DFT results

When a neutral Vac_Sc center in Sc3Cu4Sn2 in P31m, trigonal (27-atom host supercell) is calculated with PBEsol, the electronic density of states near the Fermi level (within about 0.4 eV) is 0.625 states/eV per atom.
We ran PBEsol on Sc3In7 in P-1 and found that its electronic density of states near the Fermi level (within about 0.4 eV) is 0.527 states/eV per atom.
When CrIr7 in Fm-3m, cubic is calculated with r2SCAN, the electronic density of states near the Fermi level (within about 0.4 eV) is 0.797 states/eV per atom, the near-E_F spin polarization is 16.31 % and the highest spin magnetic moment among all atomic sites is 2.744 μB.
When a neutral Vac_Ni center (site 3 of 3) in Mg2GdNi9 in R-3m, rhombohedral (36-atom host supercell) is calculated with r2SCAN, the electronic density of states near the Fermi level (within about 0.4 eV) is 0.879 states/eV per atom, the near-E_F spin polarization is -39.91 % and the highest spin magnetic moment among all atomic sites is 6.758 μB.
We ran GFN1-xTB (tight binding) on NbPtS3Se in Pm, monoclinic (remark: doubtful: it relaxed to a cell whose proportions differ from the given one's by over 8%) and found that its electronic density of states near the Fermi level (within about 0.4 eV) is 0.646 states/eV per atom.
We ran PBEsol on a Ti_V center in YV4Fe8 in I4/mmm, tetragonal (on 1 of 8 sublattice sites) (remark: doubtful) and found that its electronic density of states near the Fermi level (within about 0.4 eV) is 1.168 states/eV per atom, its near-E_F spin polarization is -5.87 %, its total magnetization of the cell is 15.19 μB and its highest spin magnetic moment among all atomic sites is 1.315 μB.
We ran HSE06 on a N_B center (next to 6 B) in boron carbide (B13C2) (with 7.69% nitrogen) and found that its electronic density of states near the Fermi level (within about 0.4 eV) is 0.061 states/eV per atom.
We ran PBEsol on Y2Zn3Ge in Fmmm, orthorhombic and found that its electronic density of states near the Fermi level (within about 0.4 eV) is 0.517 states/eV per atom.
We ran r2SCAN on Au8Cu in I4/mmm, tetragonal and found that its electronic density of states near the Fermi level (within about 0.4 eV) is 0.268 states/eV per atom.
When a neutral Hf vacancy (next to 3 C) in Hf8Al2C3N3 in P-3m1 (48-atom cell) is calculated with r2SCAN, the electronic density of states near the Fermi level (within about 0.4 eV) is 0.279 states/eV per atom.
When an Ag_Cu center (next to 4 Cu, 4 Mg and 4 Pd) in Mg2Pd3Cu3 in Pmmm, orthorhombic (on 1 of 12 sublattice sites) is calculated with LDA, the electronic density of states near the Fermi level (within about 0.4 eV) is 0.251 states/eV per atom.
We ran HSEsol on a Sb_Si center in L21 MnCo2Si (on 1 of 8 sublattice sites) and found that its electronic density of states near the Fermi level (within about 0.4 eV) is 0.248 states/eV per atom, its near-E_F spin polarization is 34.03 %, its total magnetization of the cell is 41.31 μB and its highest spin magnetic moment among all atomic sites is 3.528 μB.